DFT results

Task: estimate the HSE06 hybrid DFT result for LiLa2FeO6 (R-3, no. 148).
Answer: calculated smallest valence-to-conduction band separation at the same k-point 2.84 eV

Task: estimate the r2SCAN meta-GGA result for Ca3Ga5 (Cmcm, no. 63).
Answer: imaginary part of the dielectric constant due to interband transitions at 3 eV 17 and imaginary part of the dielectric constant due to interband transitions at 5 eV 5.0

Q: What does r2SCAN meta-GGA give for SrSiO3 (P212121)?
A: The electron mass parallel to the c-axis is 0.43 m_e, the electron effective mass along b is 0.46 m_e and the electron effective mass along a is 0.47 m_e.

Q: What does r2SCAN+rVV10 give for Rb4Ce3ScTe8 (R-3m, no. 166)?
A: The largest magnetic moment from the spin density integrated over an atomic sphere is 1.04 μB.